{"compound": "tetragonal ScTiTaOs4Al", "space_group": "P4/mmm", "system": "(111) face", "method": "PBEsol", "work function φ [eV]": 4.24}
{"compound": "orthorhombic Li2CuAl", "space_group": "Pmmm", "system": "(001) face", "method": "PBEsol", "work function φ [eV]": 2.95}
{"compound": "cubic Nb6CuTe", "space_group": "Pm-3", "system": "(321) face", "method": "r2SCAN", "work function φ [eV]": 3.77}
{"compound": "tetragonal La5ON4", "space_group": "I4/m", "system": "(310) face", "method": "PBEsol", "work function φ [eV]": 1.52}
{"compound": "monoclinic LiBi4S7", "space_group": "C2/m", "system": "(20-3) face", "method": "r²SCAN+rVV10", "work function φ [eV]": 6.11}
{"compound": "hexagonal Zr2ZnC", "space_group": "P6_3/mmc", "system": "(10-10) face", "method": "r2SCAN", "work function φ [eV]": 3.25}
{"compound": "hexagonal NaMoN2", "space_group": "P6_3/mmc", "system": "(10-15) face", "method": "r2SCAN", "work function φ [eV]": 2.34}
{"compound": "hexagonal Co2Al2Te5", "space_group": "P6_3/mmc", "system": "(0001) face", "method": "r²SCAN+rVV10", "work function φ [eV]": 3.85}